With rev-vdW-DF2, we obtain for BH2F adsorbed on Mo(321) (remark: this method missed its lab check on binding energies) a harmonic free energy of adsorption at 10 Pa (200 °C) of -0.80 eV, a harmonic free energy of adsorption at 10 Pa (300 °C) of -0.55 eV and a harmonic free energy of adsorption at 10 Pa (400 °C) of -0.30 eV. With r2SCAN+rVV10//rev-vdW-DF2, we obtain for O3 adsorbed on Ru(10-15) (remark: the same calculation in rev-vdW-DF2 missed its lab check on binding energies; some starts fell apart, so it may be short-lived) a harmonic free energy of adsorption at 10 Pa (200 °C) of -3.21 eV, a harmonic free energy of adsorption at 10 Pa (300 °C) of -2.97 eV and a harmonic free energy of adsorption at 10 Pa (400 °C) of -2.74 eV. With optB88-vdW//rev-vdW-DF2, we obtain for SiI$_3$OH(ads) on Si-terminated MoSi$_2$(112), tetragonal phase (remark: the same calculation in rev-vdW-DF2 missed its lab check on binding energies) a harmonic free energy of adsorption at 10 Pa (200 °C) of 0.50 eV, a harmonic free energy of adsorption at 10 Pa (300 °C) of 0.79 eV and a harmonic free energy of adsorption at 10 Pa (400 °C) of 1.07 eV.